Simulation summary

formula; system; method; remark; quadrupole coupling C_Q of ⁷¹Ga [MHz]; field-gradient asymmetry η
reduced-density amorphous InGaZnO4 (ρ = 5.24 g cm⁻³); "Ga atom (neighbours O at 1.89, 1.89, 1.97 and 2.01 Å; H at 1.62 Å; nearest metal Zn at 2.93 Å; 1.62 Å from the defect) at interstitial H (charge -1; as H on metal; nearest metals Ga at 1.6 Å, Zn at 2.4 Å, Zn at 2.4 Å, Zn at 2.8 Å and In at 3.0 Å)"; HSE06 on r2SCAN geometries; "such values missed their lab check; a learned potential made the glass; usually not the lowest form at this charge"; -22.9; 0.61